First-principles data

r²SCAN gives ZnGa2SnN4 (space group Pmn21) a modulus of rigidity (G) of 90 GPa and an elastic modulus of 229 GPa. r²SCAN gives CsMgBi (space group P63/mmc) a V/N of 43 Å^3/atom. r²SCAN gives Sc6Hf3Ge2C6 (space group C2/m) a V/N of 16 Å^3/atom. optB86b-vdW gives CuBeTe2 (space group R3m) a magnetic moment per atom of 0.0 Bohr magnetons per atom. r²SCAN+rVV10 gives NaBiTiO4 (space group Pbcm) an average electron effective mass of 1.10 mₑ. r²SCAN gives Lu2Bi2Hf3O12 (10-2) (space group P-1) a surface energy σ of 0.7 J/m^2. r²SCAN gives Ca4SiS2 (space group Cmmm) (remark: the magnetic order is undecided) a maximum on-site magnetic moment of 0.04 Bohr magnetons, a net magnetization of 0.03 T and an unsigned degree of spin polarisation at EF of 57 %. r²SCAN gives CsRbSi2Te4 (space group Fmm2) a modulus of rigidity (G) of 5 GPa and an elastic modulus of 13 GPa.